First-principles data

DFT (r2SCAN) gives the (100) surface of Pd3In [Pmmn] (9.2 Å film) an electronic density of states near the Fermi level (within about 0.2 eV) of 0.453 states/eV per atom.
DFT (PBEsol) gives Fe4Ir2GaGe [P-4m2, No. 115] a lattice constant a of 4.136 Å and a c lattice constant of 5.846 Å.
DFT (PBEsol) gives Cu substituting for Pt (8-fold site) in LaPt4Ga6 [P-6m2] (1 in 12) a ΔE_sub of 1.32 eV.
HSE06+D3 gives a two-dimensional crystal of SiAsS [P-1, No. 2] (2 layers) an average electron effective mass of 0.32 mₑ.